First-principles data

## tetragonal Sr2AuSb (#123), neutral native gold interstitial (Au_i), 32-atom cell, chemical potentials of the pure elements
r2SCAN results
formation energy E_f: -0.13 eV

## tetragonal Ti3RhZn2 (#99), lithium substituting for zinc (Li_Zn) (next to 1 Rh, 9 Ti and 4 Zn), 1 of 8 replaced
r2SCAN+SOC results
remark: doubtful: it includes the strain energy of another functional's geometry
substitution energy E_sub: 1.27 eV

## tetragonal Li2BaGeO4 (#121), (1 0 0) surface plane, slab thickness = 5.4 Å
BEEF-vdW results
ionization potential: 5.71 eV

## Ti2TaAlC2 (P-3m1)
r2SCAN+SOC results
DOS within ~0.4 eV of EF: 0.316 states/eV per atom

## orthorhombic Nb8AsP7 (#38), selenium substituting for phosphorus (Se_P) (site 4 of 5), 1 of 14 replaced
PET-OMat-S (machine-learned potential) results
substitution energy E_sub: 0.55 eV

## tetragonal MgZr (#129)
r2SCAN results
heat of formation: -0.03 eV/atom

## orthorhombic PtAg2Cu3 (#47), (1 1 0) surface plane, slab thickness = 4.4 Å
r2SCAN results
remark: doubtful
vacuum work function: 4.90 eV

## ZrMo2O8 (P-3m1)
LDA results
calculated band gap: 3.21 eV

## WVS2Se2 (P3m1), neutral Se vacancy (site 2 of 4), 36-atom cell
r2SCAN+D3(BJ) results
mean outward NN displacement Δr around the defect: -0.084 Å
displacement d_max of the most displaced host atom: 0.094 Å

## HfGeSi2O8 (Cmm2)
PBEsol results
lowest optical-branch frequency at the BZ center (negative for an imaginary mode): 50.03 cm⁻¹

## orthorhombic ScInAl2N4 (#25), neutral indium vacancy (V_In), 32 atoms per supercell
r2SCAN+D3(BJ)-ATM results
remark: doubtful: the moment doesn't fit the electron count, so bands are partly filled on this k-mesh
net μ_spin per cell: 2.612 Bohr magnetons
largest local magnetic moment (spin contribution): 0.248 Bohr magnetons

## monoclinic ZrNbTi6Si8 (#10), neutral titanium vacancy (V_Ti) (site 1 of 4), 32 atoms per supercell
BEEF-vdW results
DOS within ~0.4 eV of EF: 0.650 states/eV per atom

## spinel Sc2MnS4, neutral lithium at an interstitial site (Li_i), 28-atom cell, chemical potentials of the pure elements
MACE-MPA-0 (machine-learned potential) results
remark: not the ground state
formation energy E_f: -0.67 eV

## monoclinic AgFeZr2F11 (#12), lutetium substituting for zirconium (Lu_Zr), 1 of 4 replaced
PBEsol results
net μ_spin per cell: 9 Bohr magnetons
largest local magnetic moment (spin contribution): 3.834 Bohr magnetons

## rhombohedral CsNaTlBi (#160)
r2SCAN results
calculated largest Eg near the Fermi energy: 0.737 eV
calculated ε(lowest unoccupied) − ε(highest occupied): 0.737 eV

## CaIrFeGe2 (I-4m2)
PBEsol results
polycrystalline transverse sound velocity: 2.572 km s⁻¹
Debye temperature ΘD from the average sound velocity: 333.1 K

## monoclinic Sc3Pd2Ge4 (#12), aluminum substituting for germanium (Al_Ge) (9-fold site), 1 of 12 replaced
r2SCAN results
DOS within ~0.4 eV of EF: 0.418 states/eV per atom

## tetragonal Ti2ZnSb3 (#115), neutral zinc on the antimony site (Zn_Sb) (5-fold site), 24-atom cell, chemical potentials of the pure elements
HSE06 results
remark: doubtful: it includes the strain energy of another functional's geometry
formation energy E_f: 1.65 eV

## orthorhombic Ga5PAs4 (#44), (1 0 0) surface plane, slab thickness = 6.0 Å
HSE06@PBE results
electron affinity χ: 4.60 eV

## rhombohedral Hf2ZrCr2N5 (#166)
HSE06 results
largest local magnetic moment (spin contribution): 2.655 Bohr magnetons

## Mg2Rh2Zn (P4/mbm), (100) surface, 12.9 Å film
r2SCAN+D3(BJ)-ATM results
vacuum work function: 3.87 eV

## monoclinic Mg2RhNiSb2 (#15), silicon substituting for antimony (Si_Sb), 1 of 8 replaced
MACE-MPA-0 (machine-learned potential) results
substitution energy E_sub: -0.05 eV

## trigonal Au3Ag7Sn (#156)
rev-vdW-DF2 results
DOS within ~0.4 eV of EF: 0.297 states/eV per atom

## tetragonal RuAl8 (#139), (1 0 0) surface plane, slab thickness = 12.6 Å
LDA results
remark: doubtful: it includes the strain energy of another functional's geometry
surface energy per unit area: 1.27 J m⁻²

## cubic HfCu4Zn (#216), titanium substituting for hafnium (Ti_Hf), 1 of 4 replaced
r2SCAN results
lattice parameter along the a axis: 6.823 Å
avg. dopant–NN distance (16 neighbors): 2.836 Å
per-atom volume change ΔV/V0: -1.041 %

## TiNi2Cu (P4/mmm), (110) surface, 6.4 Å film
HSE12 results
calculated band gap: 0.00 eV

## SrAu2Zn2 (I4/mmm), (100) surface, 4.2 Å film
r2SCAN+D3(BJ) results
DOS within ~0.2 eV of EF: 0.394 states/eV per atom

## HfGe2 (Cmcm), (110) surface, 7.3 Å film
HSE06 results
DOS within ~0.2 eV of EF: 0.329 states/eV per atom

## tetragonal Ta2Nb2Ru (#139), (1 1 0) surface plane, slab thickness = 9.0 Å
r2SCAN+rVV10 results
surface energy per unit area: 2.90 J m⁻²

## Y2Sc2Ag7Hg (P1)
PET-OMat-S (machine-learned potential) results
cell volume per atom: 20.7 Å³ per atom

## Au2Zn2Al, slab cut parallel to the (010) plane, slab thickness of about 14 Å, indexed in the ordered cell, Au atoms nearest the surface replaced with Pd
r2SCAN results
remark: doubtful: the cells may differ in a second way, such as a distortion that only some of them made, so their differences needn't come from the stated change
DOS within ~0.2 eV of EF: 0.298 states/eV per atom

## 3R-YCuO2, bismuth substituting for copper (Bi_Cu), 1 of 13 replaced
HSE06 results
remark: doubtful: two programs disagree under PBEsol
largest local magnetic moment (spin contribution): 0.284 Bohr magnetons